gaseous La(NMe2)2(OH)⁻, doublet, anion of: bis(dimethylamido)(hydroxo)lanthanum
functional: ωB97X-D3(BJ)
Hirshfeld charge of the lanthanum atom: 0.22 e
q_Hirshfeld per NMe2 ligand: -0.42 e
Hirshfeld partial charge of the OH fragment: -0.39 e
Hirshfeld spin population on the La atom: 0.91
Hirshfeld spin population of each N(CH₃)₂ group: 0.04
spin population (Hirshfeld) of the hydroxido ligand: 0.01